Q: What does MACE-MPA-0 (machine-learned potential) give for ScTiZr6 (P-6m2)?
A: The enthalpy of formation is 0.0 eV/atom.

Q: What does r2SCAN meta-GGA give for ordered Cd0.5Hg0.5Se0.75S0.25 (Pm, #6) (remark: doubtful: the gap is so narrow that the bands may be inverted)?
A: The direction-averaged hole mass m_h (harmonic mean) is 0.075 m₀.

Task: estimate the r2SCAN meta-GGA result for chromium monophosphide (I4_1md, #109) (on the lattice of VP) (remark: doubtful).
Answer: electronic DOS in a window of about ±0.2 eV centered on the Fermi energy 0.711 states/eV per atom and spin polarisation near the Fermi level 17.86 %

Task: estimate the GGA-PBEsol result for neptunium disilicide (C2/c, #15) (+3.6% uniaxial strain along [010], other dimensions held).
Answer: net magnetization 0.0 μB/atom

Task: estimate the r2SCAN+D3(BJ) result for C28H14Cl2N4 (P-1, #2) (+0.75% biaxial strain in the (001) plane) (remark: doubtful: the gap is so narrow that the bands may be crossed or inverted).
Answer: computed band gap 0.1 eV

Task: estimate the GGA-PBEsol result for H4SnNCl3 (R3).
Answer: average electron effective mass 0.48 m₀

Task: estimate the PET-OMat-S (machine-learned potential) result for Sc6CoNi (Pmmm, #47).
Answer: compression modulus 64 GPa

Task: estimate the GGA-PBEsol result for tungsten digermanide (I4/mmm, #139) (+1.2% biaxial strain in the (001) plane).
Answer: cell volume per atom 15 Å³/atom